DFT results

r2SCAN+rVV10 with HSE06 band edges predicts that Se_S in tetragonal ordered SrSe0.75S0.25 (P4/mmm) (at the allowed chemical potentials that minimize its formation energy) has a formation energy with Fermi level at valence band top (charge 0) of -0.09 eV.
HSE06 predicts that Va_Sn in ilmenite-type TiSnO3 has a transition level above valence band (0/-1) of 0.01 eV, a transition level below conduction band (0/-1) of 1.88 eV, a transition level above valence band (-1/-2) of 0.06 eV and a transition level below conduction band (-1/-2) of 1.83 eV.
HSE06 gives the (001) surface of Cu4In3AlSe8 (P1) (ending in Cu over Se, from the bulk band edges) an electron affinity of 4.6 eV.
r2SCAN gives Li_Zn–Mg_Zn in wurtzite ZnO (remark: Li_Zn probably holds its hole too weakly here) a binding energy (positive if they attract) (Li_Zn(-1) + Mg_Zn(0) → Li_Zn–Mg_Zn(-1)) of -0.01 eV.
r2SCAN predicts that a (100)-oriented surface of tetragonal LaPd4Pt2 (I4/mmm) (2 Pd termination above LaPt2) has a surface energy of 1.7 J/m2.
r2SCAN+U predicts that trigonal LaCrTeO6 (P-31c) has a magnetic moment of 0.0 μB/atom.
r2SCAN+U predicts that Va_Ca[0] in cubic CaCu3Co4O12 (Im-3) (Ca-rich growth conditions) has a unrelaxed formation energy of 9.60 eV and a change of net moment of 0.5 μB.
HSE06 predicts that Mg on Si's site next to P on Si's site in alpha-quartz SiO2 (P3221) has a binding energy (positive if they attract) (Mg_Si(-1) + P_Si(+1) → Mg_Si–P_Si(0)) of 1.91 eV and a binding energy (positive if they attract) (Mg_Si(-2) + P_Si(+1) → Mg_Si–P_Si(-1)) of 2.74 eV.
HSE06 predicts that a (101)-oriented surface of monoclinic ordered Sr0.2Ca0.8Se (C2/m) (SrCa4Se5 termination above SrCa4Se5, from the bulk band edges) has an ionization potential of 5.2 eV.
r2SCAN with HSE06 band edges predicts that interstitial Li in Sb2O3 (Pccn) (remark: further charges may be stable) has a unpaired electrons (charge +1) of 0.00 and a unpaired electrons (charge 0) of 1.
r2SCAN+U gives a substitutionally disordered alloy of Mo0.75Ge0.25O2 (P4_2/mnm) a mean nearest neighbour distances (Mo–O) of 2.03 Å and a mean nearest neighbour distances (Ge–O) of 1.93 Å.
r2SCAN predicts that a (0001)-oriented surface of ilmenite-type CdGeO3 (Cd termination above 3 O) has a tensile surface stress averaged over directions of -0.8 N/m.
r2SCAN+rVV10 with HSE06 band edges gives Va_Y in orthorhombic CaYCuTeSe2 (Cmcm) (at the allowed chemical potentials that minimize its formation energy) (remark: further charges may be stable) a formation energy with Fermi level at valence band top (charge +1) of 3.39 eV and a formation energy with Fermi level at valence band top (charge -3) of 3.87 eV.
r2SCAN+rVV10 gives a self-localized hole in triclinic C28H22N2O18Sm2 (P-1) a trapping energy of 0.22 eV, a level above valence band of 0.56 eV and a distortion energy of 0.34 eV.
r2SCAN with HSE06 band edges predicts that C_P in tetragonal ZnP4 (P4_12_12) (8b (0.07 0.68 0.8), allowed μ_i giving the lowest defect E_form) (remark: further charges may be stable) has a formation energy with Fermi level in mid gap of 1.65 eV.
r2SCAN with HSE06 band edges gives Ta_Nb in orthorhombic Nb2O2(SO4)3 (Pna2_1) (Wyck. 4a, frac. coords. 0.06 0.12 0) (remark: Its formation energy is below zero at every Fermi level, so either the crystal takes up this defect in bulk, or a competing phase that would limit it isn't listed) a transition level above valence band (+1/0) of 1.41 eV and a transition level below conduction band (+1/0) of 3.33 eV.
r2SCAN predicts that a (110)-oriented surface of tetragonal HfV2Ga4 (I4/mmm) (Ga termination above 2 V and, on the other side, HfGa2 termination above Ga) has a mean surface energy of 1.83 J/m² and a mean tensile surface stress averaged over directions of 2.4 N/m.
DD-RSH-CAM gives La on Hg's site in MgHgSe2 (P-4m2) a transition level above valence band (+1/0) of 1.98 eV and a transition level below conduction band (+1/0) of 0.01 eV.
r2SCAN+rVV10 with HSE06 band edges predicts that interstitial Sn in Sn3TeSe8 (R-3m) (remark: further charges may be stable) has a transition level above valence band (+2/+1) of 0.26 eV, a transition level below conduction band (+2/+1) of 0.05 eV, a transition level above valence band (+1/0) of 0.29 eV and a transition level below conduction band (+1/0) of 0.01 eV.
r2SCAN predicts that Va_In[0] in Rh2O3(III)-type In2O3 (In-rich chemical potential, lattice site 8c, frac. coords. [0.0, 0.24, 0.82]) has a unrelaxed formation energy of 10.40 eV and a change of net moment of 1 μB.
HSE06 predicts that a (210)-oriented surface of cubic Sr2NF (Fd-3m) (Sr termination above Sr2N2F2, from the bulk band edges) has an electron affinity of 0.3 eV.
r2SCAN with HSE06 band edges gives Tm on Mg's site in MgBeS2 (I-42d) (in the growth that favours it most) (remark: further charges may be stable) a formation energy with Fermi level in mid gap of 0.74 eV.
r2SCAN+U gives the (001) surface of SrCo2(PO4)2 (P-1) (ending in Co over O, from the bulk band edges) an electron affinity of 3.0 eV.
r2SCAN gives a (331)-oriented surface of cubic FeN (F-43m) (N termination above Fe, from the bulk band edges) an ionization potential of 5.2 eV.